Calculated properties

[r²SCAN+rVV10] orthorhombic diantimony triselenide: elastic modulus c44 = 24.9 GPa, elastic modulus c55 = 16.0 GPa, elastic modulus c66 = 5.9 GPa
[r2SCAN meta-GGA] In2MgLa (P4/mmm): elastic modulus c11 = 92.5 GPa, elastic modulus c12 = 20.7 GPa, elastic modulus c13 = 34.6 GPa, elastic modulus c33 = 103 GPa, elastic modulus c44 = 43.4 GPa, elastic modulus c66 = 41.1 GPa
[r2SCAN meta-GGA] Ni2Sc4C5 (Pmm2): elastic modulus c44 = 123 GPa, elastic modulus c55 = 84.6 GPa, elastic modulus c66 = 99.9 GPa
[r2SCAN meta-GGA] WNa4O5 (P-1): elastic modulus c11 = 164 GPa, elastic modulus c12 = 25.1 GPa, elastic modulus c13 = 34.1 GPa, elastic modulus c22 = 140 GPa, elastic modulus c23 = 30.6 GPa, elastic modulus c33 = 149 GPa